DFT results

Within r²SCAN on HSE06 geometries, a defect pair of a missing N atom and Sc incorporated on the Al sublattice (VN–ScAl) in AlN (charge -1, spin 1, about Cs symmetry, nucleus: Al with 4 N at 1.86 to 1.90 Å, 5.3 Å from the atom with the most spin, mean of 2 alike) (remark: the isotropic part lacks core polarization) is found to have an a_iso(²⁷Al) of 14.1 MHz and a ²⁷Al anisotropic hyperfine constant b (A∥ = a + 2b) of 0.95 MHz. A defect pair of an O self-interstitial and Y incorporated on the Al sublattice (Oᵢ–Y(Al)) in alpha-Al₂O₃ (charge -1, spin 1/2, about C1 symmetry, nucleus: Al with 6 O at 1.84 to 2.04 Å, 1.9 Å from the atom with the most spin) was studied in PBEsol on HSE06 geometries (remark: this charge is never the stable one; the isotropic part lacks core polarization), where its a_iso(²⁷Al) equals -11.3 MHz and its ²⁷Al anisotropic hyperfine constant b (A∥ = a + 2b) equals 0.73 MHz.